Calculated properties

r2SCAN meta-GGA run on N on O's site in amorphous In-Zn oxide (In:Zn = 1:1), at an O site originally bonded to Zn at 1.92 Å, Zn at 1.96 Å, Zn at 2.04 Å, In at 2.21 Å, Fermi level at the conduction band minimum, against ½N2 and ½O2 (remark: a learned potential made the glass; not checked against measurements, and a related check on crystals missed; a single hole may be bound too weakly; one site in one model) finished: formation energy (charge 0) = 4.53 eV
rev-vdW-DF2 run on SiClI adsorbed on Si-terminated NbSi2(10-12) (remark: this method missed its lab check; some starts fell apart, so it may be short-lived) finished: formation energy (against HCl(g), SiH4(g), HI(g) and H2(g)) = -2.37 eV
RPBE//rev-vdW-DF2 run on SiH2Cl adsorbed on Rh(111) (remark: the same calculation in rev-vdW-DF2 missed its lab check; some starts fell apart, so it may be short-lived) finished: formation energy (against SiH4(g), HCl(g) and H2(g)) = -1.39 eV
HSE06 hybrid DFT run on F on O's site in amorphous InGaZnO4 of low density (4.75 g/cm³), at an O site originally bonded to Ga at 1.81 Å, In at 2.05 Å, In at 2.21 Å, Fermi level at the conduction band minimum, against ½F2 and ½O2 (remark: a learned potential made the glass; not checked against measurements; one site in one model; may include the glass's own relaxation) finished: formation energy (charge +1) = -0.23 eV, formation energy (charge -1) = 0.32 eV
optB88-vdW//rev-vdW-DF2 run on star-C4 adsorbed on Ni/Si-terminated NiSi(111), star-C4: three bare carbon atoms around a fourth (remark: the same calculation in rev-vdW-DF2 missed its lab check; the surface itself rearranges) finished: formation energy (against CH4(g) and H2(g)) = 8.14 eV
r2SCAN meta-GGA run on isolated Ir adatom on an (100)-oriented fcc Ir surface, ideal cut (remark: not checked against measurements; uses lower magnetic states in which it wasn't relaxed) finished: formation energy (against the bulk) = 0.75 eV
r2SCAN+rVV10//rev-vdW-DF2 run on Si(CH3)(CHCH2) on the Al-terminated (001) surface of θ-phase CuAl2 (remark: the same calculation in rev-vdW-DF2 missed its lab check) finished: formation energy (against CH4(g), SiH4(g) and H2(g)) = 1.76 eV
r2SCAN+rVV10//rev-vdW-DF2 run on PCH3/Cu(111) adsorption system (remark: the same calculation in rev-vdW-DF2 missed its lab check) finished: formation energy (against CH4(g), PH3(g) and H2(g)) = -0.54 eV
rev-vdW-DF2 run on CHNHC/Ni(111) adsorption system (remark: this method missed its lab check) finished: formation energy (against CH4(g), NH3(g) and H2(g)) = 3.41 eV
HSE06 hybrid DFT run on chlorine substituting for oxygen in amorphous indium zinc oxide with In:Zn = 2:1, mean over sites, Fermi level at the conduction band minimum, against ½Cl2 and ½O2 (remark: a learned potential made the glass; not checked against measurements; some sites trap no further electrons) finished: formation energy (charge +1) = 0.99 eV
RPBE//rev-vdW-DF2 run on CCCCC adsorbed on the Si-terminated TaSi2(10-12) surface (remark: the same calculation in rev-vdW-DF2 missed its lab check) finished: formation energy (against CH4(g) and H2(g)) = 9.47 eV
r2SCAN meta-GGA run on an interstitial O2 molecule in amorphous In-Ga oxide (In:Ga = 1:2), at a site beside a void where it rests at charge 0 as a triplet O2 molecule, with O bonded to no metal, and O bonded to no metal, Fermi level at the conduction band minimum, against O2 gas (remark: a learned potential made the glass; not checked against measurements, and a related check on crystals missed; without dispersion; one site in one model) finished: formation energy (charge 0) = 1.42 eV, formation energy (charge -1) = 0.22 eV, formation energy (charge -2) = -0.31 eV